Simulation summary

Calculations on BrI2Pt (C2/c) with r2SCAN yield a volume of 33.3 A^3/atom.